Mg3Zn4O7 (R3m)
functional: PBE
electron effective mass: 0.25 m_e